| formula | space group | case | method | remark | highest-frequency Γ mode without LO–TO splitting [cm⁻¹] |
|---|---|---|---|---|---|
| BaSrBeAs$_{2}$ | Cmc2$_{1}$ | - | PET-OMat-S (machine-learned potential) | without LO-TO splitting | 496 |
| TiZnBi | I4/mmm | - | r2SCAN | without LO-TO splitting | 261 |
| CoIn$_{2}$SnBi | P3m1 | - | PBEsol | without LO-TO splitting | 204 |
| C15 TaV$_{2}$ | Fd-3m | +1.6% equibiaxial strain in (111), other strain components zero | HSE06 | without LO-TO splitting | 298 |
| CaPN | P2$_{1}$/m | fixed CaAsN cell | PBEsol | without LO-TO splitting | 885 |
| ordered In$_{0.8}$Al$_{0.2}$As | I-4m2 | - | PBEsol | without LO-TO splitting | 338 |
| ordered PbGe$_{0.5}$Sn$_{0.5}$ | P3m1 | -2.4% equibiaxial strain in (0001), other strain components zero | PET-OMat-S (machine-learned potential) | without LO-TO splitting | 175 |
| Sr$_{3}$Ca$_{3}$SnS$_{8}$ | R-3m | under uniaxial strain of -3% in the [11-20] direction | PBEsol | without LO-TO splitting | 274 |
| ordered AlP$_{0.2}$Sb$_{0.8}$ | I-4 | under biaxial strain of -1.2% in the (001) plane | PBEsol | without LO-TO splitting | 398 |
| TiNi$_{4}$Ga | Cmmm | - | SevenNet-0 (machine-learned potential) | without LO-TO splitting | 431 |
| GaAl$_{4}$P$_{4}$Sb | R3m | - | r2SCAN | without LO-TO splitting | 460 |
| La2CoNiO6 | R-3 | - | HSE06 | without LO-TO splitting | 629 |
| In2SbGaAlAs5 | Cm | +1.5% uniaxial strain along [001] | PBEsol | without LO-TO splitting | 341 |
| Li$_{3}$LaAs$_{2}$ | P-3m1 | - | PBEsol | without LO-TO splitting | 419 |
| titanium(II) oxide (TiO) | P-62m | under biaxial strain of +1.5% in the (0001) plane | HSE12 | without LO-TO splitting | 584 |
| HfTiTe4 | P2/m | at 1.5 GPa | rVV10 | without LO-TO splitting | 234 |